Calculated properties

Task: estimate the DFT (PBE) result for monoclinic AlCoLiNaO4 (Cm, monoclinic) (remark: doubtful).
Answer: conduction-band effective mass 1.73 m_0